{"compound": "amorphous HfO2 with 6.7 OH per nm²", "system": "surface Hf atom (bonded to 6 O, and to Se of the adsorbate; 3.3 Å below the adsorbate-free surface's top heavy atom) beside intact adsorbed H2Se, coverage 0.84 per nm²", "method": "r2SCAN ΔSCF on r2SCAN+rVV10 geometries", "remark": "its lab check passed, but had no case like this; one small patch, and a learned potential made the glass; less sure for a transition metal in a compound", "core-level Hf 4f7/2 binding-energy shift (relative to the substrate's own line) [eV]": 0.23, "initial-state part of the Hf 4f7/2 shift (relative to the substrate's own line) [eV]": 0.18, "final-state (screening) part of the Hf 4f7/2 shift (relative to the substrate's own line) [eV]": 0.05}